First-principles data

Compound, Space group, Functional, Shear modulus [GPa], Young's modulus [GPa]
Sc3GaO6, R-3, r2SCAN, 86, 223